Calculated properties

Calculations on beta-Mg2SiO4 with optPBE-vdW yield a theoretical minimum direct energy gap of 4.983 eV. As measured, Mg2SiO4 (forsterite, Pnma) has a band gap of 8.4 eV (single crystal).
With DFT (PBEsol), we obtain for Ba3CaSe4 in Cmmm a m_h* (harmonic average over directions) of 0.431 m_0, a shear modulus (VRH average) of 24.22 GPa, a polycrystalline Young's modulus (Hill) of 61.02 GPa, a ν_VRH of 0.260 and a longitudinal sound speed in the polycrystalline material of 3.913 km/s.